Formula  Case  Functional  Lowest Wiberg bond order from Rh to Cl  Highest Wiberg bond order from Rh to Cl  Lowest Wiberg bond order from Rh to water  Highest Wiberg bond order from Rh to water
water-solvated [RhCl3(H2O)3] complex  octahedrally coordinated, singlet spin state  ωB97M-V/SMD//B3LYP-D4 with no outer waters  0.47  0.59  0.25  0.34